Computed values

1. ZnB6N6 (P-1): r²SCAN calculated band gap 0.29 eV
2. monoclinic IrMo$_{17}$S$_{36}$ (Cm): HSE06+D3 calculated band gap 0.28 eV
3. monoclinic Cs$_{2}$Ti$_{2}$O$_{5}$ (C2/m): HSE calculated band gap 5.17 eV
4. orthorhombic WMoO$_{6}$ (Pnma): HSE calculated band gap 2.66 eV